{"compound": "(100) CdHfAs2O8 surface", "space_group": "I-4m2, no. 119", "system": "film thickness 6.9 Å", "method": "DFT (PBE)", "remark": "doubtful: it includes the strain energy of another functional's geometry", "E_surf [J/m^2]": 0.4}